Simulation summary

When tetragonal Na2TlPSe4 (space group I-42m) (at a pressure of 6 GPa) is calculated with HSE12s, the average volume per atom is 23.7 Å^3/atom.

We ran MACE-MPA-0 (machine-learned potential) on Y3Co2Zn (space group P4/mmm) and found that its average volume per atom is 20.2 Å^3/atom.

We ran PET-OMat-S (machine-learned potential) on tetragonal MgMnNi4Au2N2 (space group I4/mmm) (remark: not the ground state) and found that its average volume per atom is 12.0 Å^3/atom.

We ran DFT (r2SCAN) on NiCu3 (space group C2/m) (remark: doubtful) and found that its average volume per atom is 11.1 Å^3/atom.